Formula & Symmetry & Case & Theory & Result \\
\hline
4H-SiC & P63mc & C on Si's site next to interstitial H, 4H polytype, charge 0, Cs symmetry, atom: the defect's H, with 1 C as neighbours & r²SCAN & on-site force constant (stiffest axis, with all other atoms held) 27.4 eV/Å²; on-site force constant (middle axis, with all other atoms held) 3.35 eV/Å²; on-site force constant (softest axis, with all other atoms held) 3.21 eV/Å²; harmonic zero-point energy with H less that with D 81 meV \\
quartz (SiO2) & P3221 & (B_Si–H_i) defect complex, charge 0, C1 symmetry, atom: the defect's H, with 1 O as neighbours & r²SCAN & on-site force constant (stiffest axis, with all other atoms held) 48.3 eV/Å²; on-site force constant (middle axis, with all other atoms held) 3.21 eV/Å²; on-site force constant (softest axis, with all other atoms held) 0.56 eV/Å²; harmonic zero-point energy with H less that with D 86 meV \\
Si & - & (Bi_Si–N_Si) defect complex, charge 0, C3v symmetry, atom: the defect's N, with 3 Si as neighbours & r²SCAN & on-site force constant (stiffest axis, with all other atoms held) 18.8 eV/Å²; on-site force constant (middle axis, with all other atoms held) 18.2 eV/Å²; on-site force constant (softest axis, with all other atoms held) 5.71 eV/Å² \\
baddeleyite-type HfO2 & - & N_i, charge 0, at a 3-fold site of O, C1 symmetry, atom: the defect's N, with 1 O and 4 Hf as neighbours & r²SCAN & on-site force constant (stiffest axis, with all other atoms held) 26.9 eV/Å²; on-site force constant (middle axis, with all other atoms held) 14.8 eV/Å²; on-site force constant (softest axis, with all other atoms held) 5.35 eV/Å² \\